Crystal; Space group; System; Functional; Result
Al3GaSb4; P-43m; -; PET-OMat-S (machine-learned potential); "transverse elastic wave velocity in the polycrystal 2.582 km/s; elastic Debye temperature θ_D 274.0 K"
C3Ge2Sn(010) slab; Imm2, No. 44; H-terminated 20.0 Å slab; HSE06@PBE; calculated E_g^dir 2.406 eV